Calculated properties

binary-encounter-Bethe (BEB) theory on G0W0 levels//ωB97X-D3(BJ) run on gaseous SeCl(OiPr), name: chloro(isopropoxo)selenium (remark: not checked against measurements) finished: electron energy at the peak of the ionisation cross section = 72 eV
binary-encounter-Bethe (BEB) theory on G0W0 levels//ωB97X-D3(BJ) run on gaseous GaMe2Cl, name: chlorodimethylgallium (remark: not checked against measurements) finished: electron energy at the peak of the ionisation cross section = 72 eV
binary-encounter-Bethe (BEB) theory on G0W0 levels//ωB97X-D3(BJ) run on gaseous ZnEt(NMe2), name: (dimethylamido)(ethyl)zinc (remark: not checked against measurements) finished: electron energy at the peak of the ionisation cross section = 78 eV
binary-encounter-Bethe (BEB) theory on G0W0 levels//ωB97X-D3(BJ) run on gaseous In(NH2)2, name: diamidoindium (remark: not checked against measurements) finished: electron energy at the peak of the ionisation cross section = 76 eV
binary-encounter-Bethe (BEB) theory on G0W0 levels//ωB97X-D3(BJ) run on gaseous SiBr(OMe)3, name: bromotrimethoxysilane (remark: not checked against measurements) finished: electron energy at the peak of the ionisation cross section = 78 eV
binary-encounter-Bethe (BEB) theory on G0W0 levels//ωB97X-D3(BJ) run on gaseous SiI(OMe), name: iodo(methoxo)silicon (remark: not checked against measurements) finished: electron energy at the peak of the ionisation cross section = 62 eV
binary-encounter-Bethe (BEB) theory on G0W0 levels//ωB97X-D3(BJ) run on gaseous Ca(O2CH)2, name: bis(formato)calcium (remark: not checked against measurements) finished: electron energy at the peak of the ionisation cross section = 88 eV
binary-encounter-Bethe (BEB) theory on Hartree-Fock orbitals with an ωB97M-V threshold run on gaseous SbH2(NEt2), name: (diethylamido)dihydridoantimony (remark: not checked against measurements) finished: electron energy at the peak of the ionisation cross section = 70 eV